Calculations on the gas-phase dissociative electron attachment e⁻ + P(OH)(OiPr)2 → P(OiPr)2 + OH⁻ with r²SCAN-D4//ωB97X-D3(BJ) (remark: not checked against measurements) yield a thermochemical onset at 0 K of 2.65 eV.

With r²SCAN ΔSCF on r²SCAN+rVV10 geometries, we obtain for an F atom (in C5HF6O2; bonded to C; F-C 1.34 Å; one of 3 alike) of reacted hexafluoroacetylacetone (enol) (split into C5HF6O2 (on Ga and N) and H (on N)) on clean GaN(10-10) surface (at a coverage of 1.01/nm²) (remark: not checked against measurements; other products may be lower) a core-level F 1s binding-energy shift (relative to F bonded to C in gaseous Hhfac, F-C 1.35 Å) of -1.95 eV, an initial-state part of the F 1s shift (relative to F bonded to C in gaseous Hhfac, F-C 1.35 Å) of -0.55 eV and a final-state (screening) part of the F 1s shift (relative to F bonded to C in gaseous Hhfac, F-C 1.35 Å) of -1.40 eV.

Calculations on the band of the O-H stretch of weakly hydrogen-bonded OH bonded to Hf and Si (one mode per cell) at the reacting site after the step Ge-O-H* + Hf(NMe2)4 → Ge-O-Hf(NMe2)3* + HNMe2 (earlier: GeCl4 binds at O-H and loses Cl as HCl, then H2O replaces the grafted group's Cl with OH, releasing HCl (three times)) on alpha-cristobalite SiO2 (101) surface carrying 4.9 × 10¹⁴ single silanols/cm² (simulation cell of 1.6 nm²) with DFT-PBEsol (remark: not checked against measurements; the product may have lower forms; rough, from few k-points) yield an IR intensity per cell summed over both in-plane directions of 370 km/mol.

With optB88-vdW//rev-vdW-DF2, we obtain for the reaction Al(C2H5)(dmap)* → Al(dmap)* + C2H5* on Al-terminated NiAl(100) (dmap: 1-dimethylamino-2-propoxide) (remark: the same calculation in rev-vdW-DF2 missed its lab check; the barrier may be far too high, as the path may not begin at the reactant's lowest pose; no saddle, as the path falls straight to the products) a barrier along the proposed path, relative to the adsorbed reactant of 0.29 eV.

Calculations on an O dangling bond (backed by two Hf) with F in place of the O near the interface of amorphous HfO2 on monolayer WSe2 (z = 1.0 Å into amorphous HfO2, with z = 0 at interface 2) with HSE06+D3(BJ) (remark: one site in one model) yield a shortest bond length of the F atom, to Hf, charge state 0 of 2.038 angstrom.

With LAK on r²SCAN geometries, we obtain for a Ga atom (bonded to 5 O at 1.83 to 2.06 Å) in amorphous In-Ga-Zn oxide (In:Ga:Zn = 3:1:1) (defect-free, quenched sample 5) (remark: such values missed their lab check; a learned potential made the glass) a C_Q (e²qQ/h) of ⁷¹Ga of 21.1 MHz.

Calculations on the ligand transfer F* + AlCl(CH3)2 → CH3* + AlFCl(CH3), which hands CH3 to a top Ga atom (originally bonded to 5 F) on fivefold site of GaF3(01-12) (cell area 2.01 nm²) with HSE06-D3(BJ)//r²SCAN+rVV10 (remark: r2SCAN+rVV10 missed its lab check on barriers; a more strongly bound state lies off this path) yield an overall barrier including desorption (largest rise from any state to a later one) of 2.16 eV.

With PBEsol (partly with r²SCAN force constants) + T-matrix and Boltzmann transport, we obtain for the Al_i defect in monoclinic gallium oxide (defect charge +3, conc. 1E20 cm-3, w/o free-carrier scattering, directional avg.) (remark: the same calculation in r2SCAN missed its lab check on dopants that give free carriers; the defect's scattering is probably a little low) a lattice contribution to thermal conductivity at 300 K including boundary scattering with Lb = 20 nm of 4.26 W/mK, a lattice contribution to thermal conductivity at 300 K including boundary scattering with Lb = 100 nm of 6.18 W/mK and a lattice contribution to thermal conductivity at 300 K including boundary scattering with Lb = 1000 nm of 9.12 W/mK.

With r²SCAN+rVV10, we obtain for a single Mo adatom on Cu(100) with Cr in a quarter of its top layer (remark: not checked against measurements; functionals disagree on its spin; the added element's arrangement is assumed) an adatom migration barrier for hopping in the most favorable direction of 0.498 eV and an activation energy for adatom hopping in the second easiest direction of 0.665 eV.

With DFT-r2SCAN, we obtain for Be on Si's site next to Be on Si's site in 4H-SiC (space group P63mc) (in its lowest form at each charge) (remark: the pair may not be bound; not checked against measurements) a transition level ε(2-/1-) measured from the VBM of 0.63 eV, a rate of change with pressure of ET − EV for the (-1/-2) level of 2 meV/GPa and a pressure dependence of the (-1/-2) level depth below EC, d(EC − ET)/dP of 0 meV/GPa.

Calculations on the gas-phase dissociation Pt(CO)2(py) → Pt(CO)2 + pyridine (py: pyridine) with ωB97M-V//ωB97X-D3(BJ) (remark: not checked against measurements) yield a bond dissociation energy (BDE) at 0 K of 0.57 eV.

Calculations on HfO2:Ag (Pca2₁, 6.25% cation-site substitution, 4.69% of O sites vacant for charge balance) (cell relaxed to zero stress, single Hf30Ag2O61 SQS, all units switched together via the tetragonal structure) with r²SCAN+rVV10 (remark: the tetragonal structure is no minimum here, so the path may pass by others) yield an average anion displacement relative to the cations of 0.434 angstrom and a Z* of an anion averaged over its travel of -2.00 e.